With DFT (PBEsol), we obtain for SnZrBa2O6 (space group P4/mmm) (optimized at 8 GPa from an Amm2 starting geometry) an enthalpy difference with respect to the P4/mmm structure of 0.000 meV per atom.

Calculations on Sn2LaNaO6 (space group Imm2) (at a pressure of 12 GPa) with DFT (PBE) yield an enthalpy difference with respect to the P4/mmm structure of -58.37 meV per atom.

Calculations on NbHfPb2O6 (space group R3m) (at a pressure of 9 GPa) with PET-MAD-S 1.6 (machine-learned potential) yield an enthalpy difference with respect to the P4/mmm structure of 10.48 meV per atom.

With EAM (force field), we obtain for CoPd3 (space group Pm-3m) (at 4 GPa) an enthalpy difference with respect to the P4/mmm structure of -52.45 meV per atom.

Calculations on ScAlN2 (space group I41/amd) (at 9 GPa) with PW91 (remark: doubtful: it includes the strain energy of another functional's geometry) yield an enthalpy difference with respect to the P4/mmm structure of -56.81 meV per atom.